Computed values

Ru3B (No. 182), (10-11) slab / r²SCAN / surface energy 1.93 J/m²
Li3Pm2TlSn (No. 160), (0001) slab / r²SCAN / surface energy 0.88 J/m²
hematite (iron(III) oxide), (0001) slab / r2SCAN+U / surface energy 1.40 J/m² [experimental value: Fe2O3 (haematite, R-3c): mean surface energy = 1.357 J/m² (surface free energy in vacuo)]
La2MoO6 (No. 68), (131) slab / r²SCAN / surface energy 0.60 J/m²
LaWO3 (No. 62), (210) slab / r²SCAN (remark: perhaps lowered by a distortion) / surface energy 1.37 J/m²
VBN2 (P63mc), (10-11) surface / r²SCAN (remark: may be polar) / surface energy 1.69 J/m²
Hf4N3 (No. 160), (0001) slab / r²SCAN / surface energy 2.27 J/m²
FeO3 (No. 23), (001) slab / r2SCAN+U / surface energy 0.67 J/m²